Sr$_{3}$Ti$_{2}$SnO$_{9}$ [P$\bar{3}$m1, No. 164] (-3.6% [11$\bar{2}$0] uniaxial strain) was studied in GW (G₀W₀@r²SCAN), where its calculated lowest direct band-gap energy E$_{dir}$ equals 4.566 eV.
CsSiH3 [P21/m] was studied in SCAN0, where its calculated lowest direct band-gap energy E$_{dir}$ equals 3.836 eV.
Within WC, TeSe3O12 [P2] (+4.5% shear strain between [001] and [010]) is found to have a calculated lowest direct band-gap energy E$_{dir}$ of 1.028 eV.
chalcopyrite copper gallium diselenide (+0.75% biaxial strain parallel to (110)) was studied in HSE06 hybrid DFT, where its calculated lowest direct band-gap energy E$_{dir}$ equals 1.329 eV, its E$_{strained}$ − E$_{unstrained}$ equals 0.968 meV atom⁻¹ and its avg. in-plane stress (+ = tension) equals 0.930 GPa. Measurements on unstrained CuGaSe2 (chalcopyrite, I-42d) find a band gap of 1.7 eV (298 K).
Within SOGGA11-X, MgV$_{2}$S$_{6}$ [C2/m, No. 12] (+1.5% biaxial strain parallel to (001)) is found to have a calculated lowest direct band-gap energy E$_{dir}$ of 3.277 eV.
In2O3 [C2/m] (on the lattice of Sc2O3) was studied in DFT (PBEsol), where its calculated lowest direct band-gap energy E$_{dir}$ equals 1.414 eV. Experiment gives unstrained In2O3 (bixbyite, Ia-3) a band gap of 2.9 eV (direct).
RbSc$_{2}$Cl$_{7}$ [Cmmm, No. 65] (+1.5% biaxial strain parallel to (001)) was studied in vdW-DF3-opt2, where its calculated lowest direct band-gap energy E$_{dir}$ equals 2.454 eV.
CsLiZnO$_{2}$ [P3m1, No. 156] was studied in HSE06 hybrid DFT, where its calculated lowest direct band-gap energy E$_{dir}$ equals 3.365 eV.